DFT results

monoclinic In32PdAs7P24 (1 1 1) surface in Cm
functional: r²SCAN+rVV10
surface energy: 0.8 J/m²

rhombohedral Al7Cu2Y3 (11-26) surface in R-3m
functional: DFT (r2SCAN)
surface energy: 1.4 J/m²